Within LDA, the (0001) surface of hcp In (space group P63/mmc) (7.9 Å film) (remark: doubtful: it includes the strain energy of another functional's geometry) is found to have a surface energy of 0.5 J/m2. In experiments on In (I4/mmm), the mean surface energy is 0.63 J/m² (generally measured just below melting point).
Within SevenNet-0+D3(BJ) (machine-learned potential), the (110) surface of HfSiO4 (space group I41/amd) (7.0 Å film) is found to have a surface energy of 1.6 J/m2.
the Au (111) surface (film thickness 14.2 Å) was studied in SevenNet-0 (machine-learned potential), where its surface energy equals 0.7 J/m2. Experimentally, Au (fcc, Fm-3m) has a mean surface energy of 1.4 J/m² (solid surface tension).
Within SevenNet-0 (machine-learned potential), the Al₄GaAs₅ (100) surface (space group Imm2, orthorhombic) (film thickness 8.0 Å) is found to have a surface energy of 0.6 J/m2.
the 3C-AlN (110) surface (film thickness 10.8 Å) was studied in r2SCAN, where its surface energy equals 2.5 J/m2.
The (010) surface of ZrTi3N4 (space group C2/m) (6.1 Å film) was studied in PET-OMat-S (machine-learned potential), where its surface energy equals 2.5 J/m2.
The (11-20) surface of InAlSb2 (space group R3m) (4.5 Å film) was studied in r2SCAN (remark: doubtful: it includes the strain energy of another functional's geometry), where its surface energy equals 0.4 J/m2.
Within PBEsol, the VNbO₅ (010) surface (space group Cm, monoclinic) (film thickness 7.4 Å) is found to have a surface energy of 0.5 J/m2.